Compound & Symmetry & Functional & Result \\
\hline
Ca$_2$Ga$_3$Pt$_4$Sb & P$\bar{4}$m2, no. 115 & r2SCAN & EFG tensor eigenvalue V$_{zz}$ for Ca 0.92 ×10²¹ V/m²; asymmetry parameter of the electric field gradient at Ca 0.65; absolute value of the nuclear quadrupole coupling constant of calcium 0.911 MHz; highest NQR transition frequency for Ca 0.186 MHz; EFG tensor eigenvalue V$_{zz}$ for Sb -11.1 ×10²¹ V/m²; asymmetry parameter of the electric field gradient at Sb 0.00 \\
AgNSc$_3$ & P4/mbm, no. 127 & r2SCAN & worst-axis ρ$_{0λ}$ 34.5 ×10⁻¹⁶ Ω m²; transport spin polarisation -42 % \\
La2MnFeO6 & P-1 & r2SCAN+U & normalized volume derivative of the magnetic moment, (V/M)(dM/dV) 0.18; hydrostatic bulk modulus 168 GPa \\
Hf$_4$Ir$_3$Mn & I4/mmm, no. 139 & r2SCAN & reflectance dip wavelength 710 nm; dip reflectance 47 % \\
KTP-type thallium titanyl phosphate & - & r2SCAN & electron effective mass for density of states calculations 4.9 m0; electron effective density of states (Nc) at 300 K 2.7e+20 per cm³; energy separation between the two lowest conduction bands 0.00 eV; m$_h$ 2.4 m0; DOS effective mass m*$_{DOS}$ (holes) 3.4 m0; hole effective density of states (Nv) at 300 K 1.6e+20 per cm³ \\
NiSi$_3$Y & I4mm, no. 107 & r2SCAN & worst-axis ρ$_{0λ}$ 27.5 ×10⁻¹⁶ Ω m² \\
KNaS & Pnma, no. 62 & r2SCAN & r2SCAN E$_g$ w/o SOC 3.22 eV \\
TiMnAl6 & P4/mmm & r2SCAN & reflectance (λ = 450 nm) 58 %; reflectance (λ = 550 nm) 60 %; reflectance (λ = 633 nm) 56 %; reflectance (λ = 650 nm) 55 % \\
Co$_2$Te$_3$V & P2$_1$/m, no. 11 & r2SCAN+rVV10 & N(E$_F$) with SOC 0.39 per eV per atom \\
AgCaGa$_2$ & Cmcm, no. 63 & r2SCAN & color coordinate L* 82; a* (CIELAB colour) 0.00; CIELAB b* 4; CIELAB chroma C* 4 \\
Br$_6$Cs$_2$IrTl & Fm$\bar{3}$m, no. 225 & r2SCAN+rVV10 & highest NQR transition frequency for Br 156 MHz \\
BiCrO$_8$P$_2$ & P$\bar{3}$m1, no. 164 & r2SCAN+U & volumetric mass density 5.07 g/cm³ \\
Ba$_3$HfO$_9$Ru$_2$ & P6$_3$/mmc, no. 194 & r2SCAN & enthalpy of formation -2.58 eV per atom \\
Co$_3$In$_4$ & R$\bar{3}$m, no. 166 & r2SCAN & Co 3d partial density of states at the Fermi level per eV per Co atom 1.03; In 5s partial density of states at the Fermi level per eV per In atom 0.033; In 5p partial density of states at the Fermi level per eV per In atom 0.16 \\
AgBa$_2$Si$_3$Zn$_4$ & P$\bar{4}$m2, no. 115 & r2SCAN & shear modulus 29.5 GPa; Young modulus 76.7 GPa; Poisson's coefficient ν 0.30; volumetric mass density 5.76 g/cm³; hydrostatic bulk modulus 63.8 GPa; universal anisotropy 0.21 \\
Ca$_2$CmO$_4$ & Pbam, no. 55 & r2SCAN & hole effective mass along a 1.8 m0; hole effective mass along c 2.2 m0 \\
AcPuO4(OH)2 & P-1 & r2SCAN & magnitude of the Pu spin magnetic moment with spin-orbit coupling 0.92 μB \\
Nb$_2$Pd$_9$Y & P4/mmm, no. 123 & r2SCAN & enthalpy of formation -0.53 eV per atom \\
RaGaAlO4 & P321 & r2SCAN & volume per atom 16.0 A^3/atom \\
RhTe$_4$Y$_5$ & I4/mmm, no. 139 & r2SCAN+rVV10 & ε$_1$ at 633 nm 5.4; imaginary part of the relative permittivity at 633 nm 4.8 \\
BiC$_2$SbZr$_4$ & P$\bar{6}$m2, no. 187 & r2SCAN & interband part of Im ε(ω) at a photon energy of 0.5 eV 45; interband part of Im ε(ω) at a photon energy of 0.75 eV 35; interband part of Im ε(ω) at a photon energy of 1 eV 28; interband part of Im ε(ω) at a photon energy of 1.25 eV 24; interband part of Im ε(ω) at a photon energy of 1.5 eV 23; interband part of Im ε(ω) at a photon energy of 2 eV 15 \\
Ca3Ni2As4 & C2/m & r2SCAN & worst-axis ρ$_{0λ}$ 81.4 ×10⁻¹⁶ Ω m² \\
Ca$_2$MgSi$_4$Zn$_3$ & P$\bar{4}$m2, no. 115 & r2SCAN & NN Zn–Si separation 2.38 angstrom; NN Mg–Si separation 2.60 angstrom; NN Ca–Zn separation 3.19 angstrom \\
BaLa5Zn4 & P4/mmm & r2SCAN & Zn 3d orbital occupancy per atom 9.9; occupied Zn 3d band center relative to the Fermi level -7.15 eV \\